DFT results

A Mn-on-Zr substitution (Mn<sub>Zr</sub>) in monoclinic ZrO<sub>2</sub> (charge 0, spin 3/2, about C1 symmetry, nucleus: Zr with 7 O at 2.04 to 2.26 Å, 3.12 Å from the atom with the most spin) was studied in DD-PBE0 on HSE06 geometries (remark: hardly checked against measurements for such a metal; the isotropic part is numerically unsure by about 3 MHz; the isotropic part lacks core polarization), where its ⁹¹Zr Fermi contact term A<sub>iso</sub> equals -6.14 MHz. N on O's site next to Zr on Hf's site in monoclinic HfO2 [P21/c] (charge +2, spin 1/2, on the O site with 3 Hf at a mean 2.08 Å, about C1 symmetry, nucleus: Zr with 6 O at 2.04 to 2.28 Å and 1 N at 2.15 Å, part of the defect, 2.15 Å from the atom with the most spin) was studied in DD-PBE0 on HSE06 geometries (remark: the isotropic part is numerically unsure by about 3 MHz; the isotropic part lacks core polarization), where its ⁹¹Zr Fermi contact term A<sub>iso</sub> equals 3.70 MHz. Within DD-PBE0 on HSE06 geometries, the Al–Ta complex (Al<sub>Zr</sub>–Ta<sub>Hf</sub>) in ordered Hf<sub>0.5</sub>Zr<sub>0.5</sub>O<sub>2</sub> [Pc] (polar orthorhombic phase, Hf and Zr in alternate (001) planes, charge +1, spin 1/2, about C1 symmetry, nucleus: Zr with 7 O at 2.04 to 2.48 Å, 2.48 Å from the atom with the most spin) (remark: hardly checked against measurements for such a metal; a lower, rearranged state exists; the isotropic part is numerically unsure by about 3 MHz; the isotropic part lacks core polarization) is found to have a ⁹¹Zr Fermi contact term A<sub>iso</sub> of 5.14 MHz. Within DFT-HSE06, the Cl–Zr complex (Cl<sub>O</sub>–Zr<sub>Al</sub>) in sapphire (Al<sub>2</sub>O<sub>3</sub>) (charge +1, spin 1/2, about C1 symmetry, nucleus: Zr with 5 O at 2.01 to 2.27 Å and 1 Cl at 2.39 Å, part of the defect and with the most spin) (remark: hardly checked against measurements for such a metal; much of the isotropic part may be the PAW potential's error; the isotropic part is numerically unsure by about 3 MHz; the orbital term is left out, and may be large; the isotropic part lacks core polarization) is found to have a ⁹¹Zr Fermi contact term A<sub>iso</sub> of 120 MHz. Within r²SCAN on HSE06 geometries, the La–H complex (La<sub>Zr</sub>–H<sub>i</sub>) in tetragonal ZrSiO<sub>4</sub> [I4<sub>1</sub>/amd] (charge +2, spin 1, about C1 symmetry, nucleus: Zr with 8 O at 2.05 to 2.31 Å, 8.31 Å from the atom with the most spin) (remark: the defect's images may have set the spin's place; the isotropic part is numerically unsure by about 3 MHz; the isotropic part lacks core polarization; in a test radical the isotropic part was over 25% off the all-electron value) is found to have a ⁹¹Zr Fermi contact term A<sub>iso</sub> of 4.49 MHz. Within DFT-HSE06, the Y–Zr complex (Y<sub>La</sub>–Zr<sub>La</sub>) in A-La<sub>2</sub>O<sub>3</sub> (charge 0, spin 1/2, about Cs symmetry, nucleus: Zr with 5 O at 2.06 to 2.13 Å, part of the defect and with the most spin) (remark: this charge is never the stable one; the isotropic part is numerically unsure by about 3 MHz; the isotropic part lacks core polarization) is found to have a ⁹¹Zr Fermi contact term A<sub>iso</sub> of -0.09 MHz. The Hf–Zr complex (Hf<sub>Si</sub>–Zr<sub>Si</sub>) in alpha-quartz SiO<sub>2</sub> (charge -1, spin 1/2, about C1 symmetry, nucleus: Zr with 4 O at 1.97 to 2.00 Å, part of the defect and with the most spin) was studied in r²SCAN on HSE06 geometries (remark: hardly checked against measurements for such a metal; a lower, rearranged state exists; much of the isotropic part may be the PAW potential's error; the isotropic part is numerically unsure by about 3 MHz; the orbital term is left out, and may be large; the isotropic part lacks core polarization; in a test radical the isotropic part was over 25% off the all-electron value), where its ⁹¹Zr Fermi contact term A<sub>iso</sub> equals -221 MHz. The Ge–Zr complex (Ge<sub>Y</sub>–Zr<sub>Y</sub>) in cubic Y<sub>2</sub>O<sub>3</sub> (charge +1, spin 1/2, on the Y site with 6 O at a mean 2.28 Å and the Y site with 6 O at a mean 2.28 Å, about C1 symmetry, nucleus: Zr with 6 O at 2.00 to 2.21 Å, part of the defect, 3.87 Å from the atom with the most spin) was studied in DD-PBE0 on HSE06 geometries (remark: this charge is never the stable one; the isotropic part is numerically unsure by about 3 MHz; the isotropic part lacks core polarization), where its ⁹¹Zr Fermi contact term A<sub>iso</sub> equals 1.35 MHz.